We ran TASK on r2SCAN geometries on 3C-SiC (F-43m) with Ge on 3.7% of the C sites (1.8×10²¹ cm⁻³) (periodic array of neutral dopants, at the undoped r2SCAN lattice, no spin-orbit coupling) (remark: not checked against measurements; the valence band edge is ill-defined) and found that its theoretical mean energy of the Ge p level in the gap (above the valence band edge) is 0.36 eV, its theoretical bottom of the Ge p level in the gap (above the valence band edge) is -0.46 eV, its theoretical top of the Ge p level in the gap (above the valence band edge) is 0.85 eV, its filling of the Ge p level in the gap is 100 % and its share on Ge of the Ge p level in the gap is 28 %.